Simulation summary

crystal, symmetry, case, theory, remark, VBM depth below vacuum [eV], experimental value
WMoSSe3, P21/m, "sheet, 2 layers", HISS, -, 5.53, -
Tl5BiSe4, C2/m, "(110) surface, 8.3 Å film", DFT (LDA), -, 4.93, -
SrScCuSeTe2(1 1 0) surface, Cmcm, d_slab = 7.9 Å, DFT-PBEsol, -, 4.72, -
AgInSe2, Pna21, "(100) surface, 11.0 Å film", optB88-vdW, -, 5.70, -
AgNi2GaF8, Cmmm, "(010) surface, 10.1 Å film", DFT-HSE06, -, 7.32, -
KZnSb(11-20) surface, P-6m2, d_slab = 9.0 Å, DFT-PBEsol, -, 3.65, -
TiCl2, Fmm2, "sheet, 3 layers", MS1, -, 4.19, -
GaAs, P42/mnm, "(100) surface, 17.3 Å film", DFT (LDA), -, 5.08, "GaAs (F-43m): ionisation energy 5.29 eV ((100) face, c(4x4) reconstructed surface)"
VSn3SSe7, Pm, "2D slab, thickness 1 layer", HISS, doubtful: this k-mesh is coarse for a metal, 6.72, -
In2AlN3(11-20) surface, P-3m1, d_slab = 6.3 Å, HISS, -, 5.22, -
KCdBiCl6(11-20) surface, P312, d_slab = 10.4 Å, HSE12s, -, 8.07, -
Rb2NiH4, I4/mmm, "(100) surface, 11.7 Å film", DFT-PBEsol, -, 3.26, -
In2GaAsSb2, I-4m2, "(100) surface, 4.4 Å film", DFT-PBEsol, -, 4.76, -
stannite CFTS(1 0 0) surface, -, d_slab = 8.1 Å, DFT-HSE06, not the ground state, 6.00, -
scheelite-type zirconium germanate(1 0 1) surface, -, d_slab = 13.3 Å, LAK, -, 6.44, -
IrAsTe(1 0 0) surface, P2_1/c, d_slab = 12.4 Å, DFT (LDA), -, 4.96, -
ordered Cd0.75Hg0.25Se(1 1 0) surface, Pmc2_1, d_slab = 11.3 Å, DFT-r2SCAN, -, 5.92, -
Bi5SbS3Te6, Cm, "sheet, 2 layers", r2SCAN+D3(BJ), doubtful, 4.93, -
ordered Mg0.4Cd0.6Te(1 0 0) surface, Imm2, d_slab = 9.2 Å, HISS, -, 6.32, -
H4NI, P4/nmm, "sheet, 1 layer", HISS, -, 7.74, -
NaGaO2, Pna21, "(010) surface, 3.6 Å film", BEEF-vdW, -, 5.64, -
ordered Ga0.2Al0.8P0.8As0.2(1 0 0) surface, Imm2, d_slab = 5.8 Å, DFT-HSE06, -, 5.93, -
Y2PbTe4(0 0 1) surface, C2/m, d_slab = 20.4 Å, DFT-HSE06, -, 5.81, -
Sr2ZnPAs(1 0 0) surface, P2_1/m, d_slab = 14.1 Å, r2SCAN+rVV10, -, 3.17, -
ordered Rb0.5Na0.5PbAs(11-20) surface, P3m1, d_slab = 4.3 Å, DFT-HSE06, -, 3.10, -
14H polytype of lead iodide, -, "2D slab, 3 monolayers", TASK, -, 6.66, -
Ag3MnF7, -, "slab cut parallel to the (010) plane, about 11 Å thick, orientation given in the ordered crystal's axes, with sodium in place of the outermost silver", vdW-DF2, -, 5.83, -
ordered Cd0.2Zn0.8Se0.4Te0.6(0 1 0) surface, Cm, d_slab = 6.3 Å, vdW-DF2, -, 5.67, -
Pb3Se2Te(1 1 0) surface, P2/m, d_slab = 11.4 Å, HSEsol, -, 5.02, -
Al3As2Sb, Pmn21, "(100) surface, 12.4 Å film", DFT-PBEsol, -, 5.19, -
Mg2PbS3(11-20) surface, P-3m1, d_slab = 9.5 Å, HISS, -, 5.10, -
BaCd2(1 1 0) surface, Imma, d_slab = 4.4 Å, HSE12, -, 2.67, -